Simulation summary

crystal; case; theory; remark; transition-state Al–H bond length for the bond being broken [angstrom]; transition-state imaginary-mode wavenumber with immobile slab atoms, sign dropped [cm^-1]; q_Bader(ads) at the TS [e]; ZPE correction to the forward barrier [eV]
reaction AlH2(Me-amd)* → AlH(Me-amd)* + H* on Al/Cu-terminated η2-CuAl(001) (axes b < c < a); Me-amd: N,N'-dimethylacetamidinate; rev-vdW-DF2; the barrier may be too low, as DFT didn't follow the whole path; 2.84; 298; -1.44; -0.07